Computed values

According to optB86b-vdW on r2SCAN geometries, Pt on Al's site in TiAl3 in I4/mmm (the lowest of the inequivalent sites) (remark: not checked against measurements) has a defect formation energy of dissolved Pt, chemical potentials fixed by bulk Pt and bulk Al of -0.79 eV.

According to DFT (r2SCAN), H_i in tantalum carbide (TaC) in Fm-3m (ground-state configuration, H adjacent to 1 C, H2 gas as the H reservoir) (remark: not checked against measurements) has a solution energy E_sol excluding zero-point energy of 2.16 eV and a solution energy E_sol including zero-point energy of 2.31 eV.